First-principles data

Crystal, System, Method, Length of the shortest La–OH bond [Å], Maximum La–OH bond distance [Å], Length of the shortest La–OH₂ bond [Å], Longest La–OH2 bond length [Å]
[La(OH)₃(H₂O)₄](aq), "roughly pentagonal bipyramidal, singlet", B3LYP-D4/C-PCM with no outer waters, 2.339, 2.584, 2.692, 2.908